Simulation summary

amorphous InGaZnO4 quenched at 3 K/ps, Zn atom (neighbours O at 1.94, 1.96 and 2.07 Å; H at 1.62 Å; nearest metal Zn at 2.67 Å; 1.62 Å from the defect) at interstitial H (charge -1; as H on metal; nearest metals Zn at 1.6 Å, Zn at 1.7 Å, Ga at 2.7 Å, In at 2.9 Å and In at 3.3 Å) by HSE06 ΔSCF on r2SCAN geometries (remark: not checked against measurements; a learned potential made the glass; usually not the lowest form at this charge; without the cell's charged background, about 0.2 eV higher per unit of positive charge) → Zn 2p core-level binding energy shift relative to the Zn average in the defect-free film 0.12 eV